Calculated properties

Y18Cu6TiSi5S42 in No. 146 by r2SCANh => calculated band gap 2.49 eV
NaAsF6 in No. 225 by G0W0@r2SCAN => calculated band gap by G0W0 11.75 eV
ordered Zr2Ge0.125Si0.875 in No. 97 by r²SCAN => net moment 0.00 μB/atom
Hf5NbN6 in C2/m by GGA-PBEsol => shear modulus 163 GPa, Young's modulus 411 GPa